Si₃N₄/Si(001) interface, Si atom (bonded to 4 N at 1.72 to 1.78 Å; 3.5 Å from the defect's centre; 3.5 Å into the amorphous Si3N4 from the interface) at interstitial H (charge -1; 1.1 Å into the amorphous Si3N4 from the interface) in a stack by HSE06 ΔSCF (remark: atoms' shifts narrowly missed their lab check; one small model of the interface; the frozen core made Si's shifts 12% too large in test molecules; includes this model's interface dipole) → Si 2p XPS chemical shift from the mean binding energy inside the defect-free silicon 2.32 eV
diamond cubic Si (Fd-3m), substitutional aluminum atom, charge -1, atom: Si with 3 Si at 2.34 Å and 1 Al at 2.41 Å, 2.4 Å from the defect by PBEsol ΔSCF on r2SCAN geometries (remark: such values missed their lab check; one k-point can split like atoms by about 0.3 eV; the frozen core may make Si's shifts 10 to 20% too large) → ΔEB(Si 2p) relative to the perfect crystal -0.78 eV
nitrided SiO₂ film on the polar 4H-SiC surfaces, Si atom (bonded to 1 N at 1.76 Å and 3 C at 1.87 to 1.91 Å; 0.7 Å into the 4H-SiC from the interface at the Si face (0001) of 4H-SiC) in a stack by HSE06 ΔSCF (remark: atoms' shifts narrowly missed their lab check; one small model of the interface; the frozen core made Si's shifts 12% too large in test molecules) → core-level shift (CLS) of Si 2p from its mean binding energy at interior sites of the 4H-SiC 0.36 eV
alpha-quartz SiO2 (P3221), Au on Si's site, charge -1, atom: Si with 4 O at 1.60 to 1.63 Å, 3.1 Å from the defect by r2SCAN ΔSCF (remark: such values missed their lab check; the frozen core may make Si's shifts 10 to 20% too large) → ΔEB(Si 2p) relative to the perfect crystal -1.47 eV, initial-state contribution to the Si 2p core-level shift relative to the perfect crystal -1.28 eV, core-hole screening component of the silicon 2p XPS chemical shift vs. the defect-free crystal -0.19 eV
SiO₂/Si(001) interface, Si atom (bonded to 2 O at 1.62 to 1.63 Å and 2 Si at 2.40 to 2.43 Å; 1.4 Å from the defect's centre; 0.1 Å into the amorphous SiO2 from the interface) at an O vacancy (charge 0; 1.4 Å into the amorphous SiO2 from the interface) in a stack by PBEsol ΔSCF on HSE06 geometries (remark: atoms' shifts narrowly missed their lab check; one small model of the interface; the frozen core made Si's shifts 12% too large in test molecules) → Si 2p core-level shift relative to the same atom in the defect-free structure -0.38 eV, contribution of initial-state effects to the silicon 2p XPS shift compared with the same atom without the defect -0.06 eV, Si 2p ΔBE, final-state part (with defect minus without, same atom) -0.32 eV
monoclinic HfO2(001) on amorphous SiO2, Si atom (bonded to 3 O at 1.67 to 1.70 Å and 1 Hf at 2.79 Å; 1.7 Å from the defect's centre; 0.6 Å into the amorphous SiO2 from the interface) at an O vacancy (charge 0; 0.5 Å into the monoclinic HfO2 from the interface) in a stack by PBEsol ΔSCF on HSE06 geometries (remark: atoms' shifts narrowly missed their lab check; one small model of the interface; the frozen core made Si's shifts 12% too large in test molecules) → ΔEB(Si 2p) referenced to the average line position inside the a-SiO₂ layer without the defect -1.88 eV, initial-state part of ΔEB(Si 2p) w.r.t. the mean EB of interior sites in amorphous SiO₂ with the defect absent -0.81 eV, total minus initial-state Si 2p BE shift, both measured from the mean line inside the amorphous SiO₂ with the defect absent -1.07 eV
Si4O5N2 on Si(001), Si atom (bonded to 2 O at 1.65 to 1.68 Å and 2 Si at 2.42 to 2.61 Å; 2.5 Å from the defect's centre; 0.1 Å into the Si from the interface) at a Si vacancy (charge -1; spin moment 1 μB; 1.8 Å into the Si from the interface) in a stack by HSE06 ΔSCF (remark: atoms' shifts narrowly missed their lab check; one small model of the interface; the mean of any spin-split line; the frozen core made Si's shifts 12% too large in test molecules) → Si 2p core-level shift relative to the same atom in the defect-free structure 0.21 eV
4H-SiC (P63mc), Al on Si's site, 4H polytype, charge -1, on the Si site with 4 C at 1.89 to 1.90 Å, atom: Si with 4 C at 1.85 to 1.90 Å, 3.1 Å from the defect by HSE06 ΔSCF on r2SCAN geometries (remark: such values missed their lab check; the frozen core may make Si's shifts 10 to 20% too large) → silicon 2p core-electron binding energy minus its value at the same site in the defect-free lattice -0.49 eV, Si 2p binding energy minus its site-averaged value in the defect-free lattice -0.47 eV